Computed values

| formula | symmetry | theory | mean atomic volume [Å³ per atom] |
|---|---|---|---|
| YCo2P2 | P4/nmm | DFT (PBEsol) | 13.4 |